Simulation summary

With r2SCAN-D4/SMD//B3LYP-D4, we obtain for the aqueous cleavage of the Si-O bond of Si(OSi(OH)3)F2-OSi(OH)3 (a cluster model of SiO2) by HF (explicit solvation by 3 further H2O, 1 mol dm⁻³ etchant, by an associative mechanism) (remark: this method missed its lab check) a Gibbs energy of activation at 25 °C taken as the largest increase from the reactants or any preceding minimum of 28.2 kJ/mol and a log10 of the pseudo-first-order Eyring rate constant per bond in s⁻¹ at 25 °C and 1 mol/L etchant of 7.9.
With detailed balance with unit sticking on RPBE//rev-vdW-DF2, we obtain for AlCpCl2 adsorbed on Al-terminated Al3Ta(110) (remark: the same calculation in rev-vdW-DF2 missed its lab check on binding energies) a log10 of the thermal desorption rate constant k_des in s⁻¹ at 200 °C of 6.3, a log10 of the thermal desorption rate constant k_des in s⁻¹ at 300 °C of 8.3 and a log10 of the thermal desorption rate constant k_des in s⁻¹ at 400 °C of 9.6.
With LAK on r2SCAN geometries, we obtain for an O atom (bonded to 2 In, 1 Ga and 1 Zn; 3.81 Å from the defect) at interstitial H (charge -1; as a hydroxyl; nearest metals Ga at 2.3 Å, Ga at 2.4 Å, Ga at 2.7 Å, Zn at 2.7 Å and Zn at 2.7 Å) in amorphous InGaZnO4 (remark: such values missed their lab check; a learned potential made the glass; the structure isn't a minimum in HSE06; it may ionize in a larger cell; metals trap two of the electrons, and in HSE06 such forms are almost never as stable as charge +1; includes a lasting rearrangement of the glass) a ¹⁷O quadrupolar coupling constant C_Q of -3.08 MHz.
Calculations on dissociative electron attachment to gas-phase ZnH2 yielding H⁻ and ZnH with PBE0-D3(BJ)//ωB97X-D3(BJ) (remark: not checked against measurements) yield a thermochemical onset at 0 K of 2.62 eV.
With PBEsol on rescaled r2SCAN geometries, we obtain for decohesion between adjacent (11-22) planes in TaN (#187) (WC-type, cleaved between atomic planes spaced 1.03 Å apart, both surfaces Ta/N-terminated) (remark: not checked against measurements) a Griffith work of fracture after relaxation in a 1×1 in-plane cell (both fracture surfaces together) of 6.93 J/m², an ideal work of separation W_sep to create two unrelaxed surfaces of 7.60 J/m² and a maximum traction under rigid separation (estimated at the r2SCAN peak-traction opening) of 60.7 GPa.
Calculations on substitutional Pt at a lattice site 2.3 Å below the stepped Ru(10-15) surface with r2SCAN+rVV10 on rescaled rev-vdW-DF2 geometries (remark: the same calculation in rev-vdW-DF2 missed its lab check on pure metals) yield a reaction energy ΔE for host + Pt(s) → Pt-substituted host + Ru(s) of 0.21 eV and a segregation energy ΔE_seg referenced to a like site 3.9 Å beneath the surface (negative values favour this site) of 0.24 eV.
With r2SCAN, we obtain for one added water molecule (whole or as two hydroxyls) in amorphous In-Zn oxide (In:Zn = 2:1) (charge 0, as two hydroxyls, with O bonded to In at 2.20 Å, In at 2.31 Å, In at 2.40 Å, and O bonded to Zn at 2.02 Å, In at 2.26 Å) (remark: a learned potential made the glass) a highest defect-mode frequency in the harmonic, fixed-host approximation of 3768 cm^-1 and a Bader charge averaged over those O atoms of -1.27 e.
Calculations on the gas-phase dissociative ionization e⁻ + Rh(MeCp)2 → Rh(MeCp) + MeCp⁺ + 2 e⁻ with r2SCAN-D4//ωB97X-D3(BJ) (remark: not checked against measurements; a ground state's spin is unsure) yield a thermochemical onset at 0 K of 11.69 eV.
With ωB97M-V//ωB97X-D3(BJ), we obtain for the gas-phase dissociation Ta(NtBu)Br3 → TaBr3 + NtBu (remark: not checked against measurements; a ground state's spin is unsure) a bond dissociation energy (BDE) at 0 K of 6.26 eV.
With r2SCAN on r2SCAN+rVV10 geometries, we obtain for F dopant on the O sublattice at the (100)-plane 180° domain wall in tetragonal PbTiO3 (pseudomorphic to SrTiO3, q = +1, defect coordinates (0.5, 0.5, 0) referred to the non-polar parent structure, defect coverage of one per 65 Å² of wall, planar wall displacement) (remark: not checked against measurements; uncorrected for its images' field, which can attract the wall) an activation energy for the domain wall to step through the defect (easier direction) of 0.167 eV, an activation energy for the domain wall to step through the defect (harder direction) of 0.168 eV, a highest overall energy barrier for domain-wall motion past the defect in the easier direction of 0.494 eV and an E_a for domain-wall motion past the defect (overall, hard direction) of 0.495 eV.
Calculations on gaseous MnI(CO)3 (name: tricarbonyliodomanganese) with r2SCAN-D4//ωB97X-D3(BJ) (remark: not checked against measurements; a ground state's spin is unsure) yield an adiabatic ionisation energy of 8.25 eV and an EA_ad of 2.42 eV.
Calculations on a vacancy of W in free-standing monolayer WSe2 (2H) under 2% biaxial compression with r2SCAN+rVV10 + SOC (remark: such values missed their lab check) yield a (-1/-2) thermodynamic transition level above the valence band edge of 1.67 eV, a (-1/-2) thermodynamic transition level below the conduction band edge of -0.24 eV and a (-1/-2) charge transition level relative to the vacuum level of -3.36 eV.
With B2GP-PLYP-D3(BJ)//ωB97X-D3(BJ), we obtain for the gas-phase dissociative electron attachment e⁻ + Co(allyl)(CO)2 → Co(CO)2 + allyl⁻ (remark: not checked against measurements; spin-contaminated) a thermochemical onset at 0 K of 2.44 eV.
With rev-vdW-DF2//r2SCAN+rVV10, we obtain for the reaction AsH3(g) → AsH2* + H* (dissociative adsorption; AsH2 goes to the Ga atom and H to the As atom) at two top atoms that surface each other across a trough (bare Ga and bare As) on clean GaAs (110) facet (slab model with a 1.35 nm² lateral cell) (remark: not checked against measurements) an E_ads of the unreacted molecule (negative = bound) of -0.50 eV and a ΔE_rxn from the separated reactants to the product of -0.32 eV.
Calculations on a N-site vacancy in sinoite (Si2N2O) (N↑ − N↓ equivalent to 0 μB at q = +1 and 1 μB at q = 0) with DD-r2SCAN (remark: the same atoms are lower as another defect; such values missed their lab check) yield a vertical emission energy for recombination of a conduction band electron with the defect in charge state +1 of 2.72 eV, an E_opt (vertical), electron photoionization to the conduction band from charge 0 of 5.62 eV, a vertical emission energy for radiative hole capture at charge state 0 of 2.43 eV and an E_opt (vertical), hole photoionization to the valence band from charge +1 of 5.33 eV.
Calculations on the reaction CCHCHCCCH2CH2CO* → CH2CH2CCCHCHC* + CO* on Ir(211) with r2SCAN+rVV10//rev-vdW-DF2 (remark: the same calculation in rev-vdW-DF2 missed its lab check) yield an activation energy (E_a) relative to the adsorbed reactant state of 0.88 eV.